Simulation summary

DFT (r2SCAN) predicts that Al2O3 [Pbca] has a mean Bader effective charge QB of Al of 2.59 e and a mean Bader effective charge QB of O of -1.73 e.
DFT (r2SCAN) predicts that Au₄NbTa [Cmmm] has a mean Bader effective charge QB of Ta of 1.24 e, a mean Bader effective charge QB of Nb of 1.12 e and a mean Bader effective charge QB of Au of -0.59 e.
DFT (r2SCAN) predicts that W₂Nb₅Ta₄ [P1̄] has a mean Bader effective charge QB of Ta of 0.11 e, a mean Bader effective charge QB of Nb of 0.22 e and a mean Bader effective charge QB of W of -0.77 e.
DFT (r2SCAN) gives Mg4Ag15Al [P4/mmm] a mean Bader effective charge QB of Mg of 1.57 e, a mean Bader effective charge QB of Ag of -0.48 e and a mean Bader effective charge QB of Al of 0.98 e.